Computed values

According to r²SCAN, BaSr$_2$LaIn$_4$ in R$\bar{3}$m has a shear modulus of 17.5 GPa, a Young's modulus of 44.7 GPa, a Poisson ratio of 0.28, a density of 5.56 g/cm³, a hydrostatic bulk modulus of 33.4 GPa and a universal anisotropy index of 2.3.